DFT results

Crystal  System  Functional  Remark  Result
the reaction Ru(CH2CHCHCH2)(PhEt)* → Ru(CH2CHCHCH2)* + PhEt* on Ru(10-15) precovered with 11.8 H per nm²  1.69 nm² cell, PhEt: ethylbenzene  harmonic transition-state theory on r2SCAN+rVV10//rev-vdW-DF2  the same calculation in rev-vdW-DF2 missed its lab check on clean surfaces' barriers; an adsorbate's ring lies on the surface, and has nearly left its metal; may be too fast, as any rise to the separated fragments isn't counted  log10(k$_f$/s⁻¹) at 200 °C 11.0; log10(k$_f$/s⁻¹) at 300 °C 11.4; log10(k$_f$/s⁻¹) at 400 °C 11.7
elementary step BH$_3$* + Cl* ⟶ BH$_2$* + HCl* on Cl-precovered Mo(321) at 7.2 Cl per nm²  1.11 nm² cell  harmonic transition-state theory on RPBE//rev-vdW-DF2  the layer rearranges into a higher form than its reference, and a lower one may exist  log10 of the forward rate coefficient in s⁻¹ per surface site at 200 °C, for unit coverages of the reactants -5.8; log10 of the forward rate coefficient in s⁻¹ per surface site at 300 °C, for unit coverages of the reactants -2.3; log10 of the forward rate coefficient in s⁻¹ per surface site at 400 °C, for unit coverages of the reactants 0.2; log10(k$_{rev}$/s⁻¹) at 300 °C, per site at unit coverages 5.5
the reaction CH2C(O)CHC(C)O* → CH2C(O)CHCO* + C* on Rh(100)  -  harmonic transition-state theory on r2SCAN+rVV10//rev-vdW-DF2  the same calculation in rev-vdW-DF2 missed its lab check on barriers  log10(k$_f$/s⁻¹) at 200 °C 4.2; log10(k$_f$/s⁻¹) at 300 °C 5.8; log10(k$_f$/s⁻¹) at 400 °C 6.9; log10(k$_{rev}$/s⁻¹) at 300 °C, per site at unit coverages -5.3
the reaction CH3OH* → CH3O* + H* on Ir(111) precovered with 1.9 (Cp) per nm²  1.61 nm² cell  harmonic transition-state theory on r2SCAN+rVV10//rev-vdW-DF2  the same calculation in rev-vdW-DF2 missed its lab check on clean surfaces' barriers; the layer has a lower arrangement that the search missed  log10(k$_f$/s⁻¹) at 200 °C 7.0; log10(k$_f$/s⁻¹) at 300 °C 7.8; log10(k$_f$/s⁻¹) at 400 °C 8.3; log10(k$_{rev}$/s⁻¹) at 300 °C, per site at unit coverages 6.4